Computed values

Os4HgPb (P-6m2) / SCAN (remark: doubtful: it includes the strain energy of another functional's geometry) / formation enthalpy: 1.44 eV per atom